First-principles data

| Formula | System | Functional | Center-to-ligand d_min(Y–Br) [Å] | Longest Y–Br distance from the central atom to a ligand [Å] | Smallest Br–Y–Br valence angle [°] | Largest bromine–yttrium–bromine bond angle [°] |
|---|---|---|---|---|---|---|
| gaseous YBr3⁺ | doublet, cation of: yttrium tribromide | ωB97X-D3(BJ) | 2.491 | 2.630 | 67 | 116 |